With rev-vdW-DF2, we obtain for the loss of one O atom from adsorbed O$_3$ to the Rh(211) surface, leaving O$_2$* and O*, at a CH$_2$CHCH$_2$ precoverage of 2.8 per nm² (in-plane cell area 1.07 nm²) (remark: this method missed its lab check on clean surfaces' barriers; an adsorbed state may be short-lived; it may split as it lands; the layer rearranges into a higher form than its reference, and a lower one may exist; no saddle, as the path falls straight to the products; the top lies below the separated reactants or products) a top of the proposed energy profile, referenced to the adsorbed reactant of -0.05 eV.
Calculations on SiH$_3$N(CH$_3$)$_2$* → SiH$_2$N(CH$_3$)$_2$* + H* on Co-precovered, Si-terminated CoSi$_2$(111) (5.4 Co/nm²) (in-plane cell area 1.12 nm²) with optB88-vdW//rev-vdW-DF2 (remark: the same calculation in rev-vdW-DF2 missed its lab check on clean surfaces' barriers; an adsorbed state may be short-lived; it may split as it lands; no saddle was found on the path) yield a top of the proposed energy profile, referenced to the adsorbed reactant of 0.01 eV.
With optB88-vdW//rev-vdW-DF2, we obtain for the reaction NiCpN* → NiN* + (Cp)* on Al-terminated NiAl(100) (remark: the same calculation in rev-vdW-DF2 missed its lab check; no saddle, and the path may rise further) a top of the proposed energy profile, referenced to the adsorbed reactant of 0.27 eV.
With optB88-vdW//rev-vdW-DF2, we obtain for the loss of one O atom from adsorbed MoOF$_4$ to the Mo(110) surface, leaving MoF$_4$* and O*, at a NH precoverage of 10.7 per nm² (in-plane cell area 1.12 nm²) (remark: the same calculation in rev-vdW-DF2 missed its lab check on clean surfaces' barriers; the barrier may be too high, as the path starts above the reactants' lowest state; the layer rearranges into a higher form than its reference, and a lower one may exist; no saddle, and the path may rise further) a top of the proposed energy profile, referenced to the adsorbed reactant of 0.97 eV and an apparent barrier along the proposed path, referenced to the gas-phase reactant of -1.65 eV.
Calculations on the reaction Zr(cyclo[CCHCHCHCH])(CH3)2(Cp)* → Zr(CH3)2(Cp)* + cyclo[CCHCHCHCH]* on Al-terminated D023-ZrAl3(110) with optB88-vdW//rev-vdW-DF2 (remark: the same calculation in rev-vdW-DF2 missed its lab check; no saddle was found on the path) yield a top of the proposed energy profile, referenced to the adsorbed reactant of 0.28 eV.